First-principles data

| Crystal | Functional | Remark | Result |
|---|---|---|---|
| orthorhombic GeSe(100) grown on orthorhombic MgB4(001), coincidence cell 2 | r2SCAN+rVV10 | - | work of separation per unit area 1.39 J/m²; shortest nearest-neighbour distance across the interface 2.12 Å; interface dipole barrier 0.405 eV |
| face-centered cubic Pb(100) grown on orthorhombic SrCO3(101) | r2SCAN+rVV10 | this method failed a lab check: work of separation | work of separation per unit area 0.283 J/m² |
| Fm-3m MgO(100) on Pca21 PtGeSe(010) | r2SCAN+rVV10 | - | work of separation per unit area 0.431 J/m²; shortest nearest-neighbour distance across the interface 2.91 Å; interface dipole barrier -0.300 eV |
| tetragonal WSi2(001) grown on pyrochlore Bi2Ru2O7(100) | r2SCAN+rVV10 | - | work of separation per unit area 2.18 J/m²; shortest nearest-neighbour distance across the interface 1.64 Å |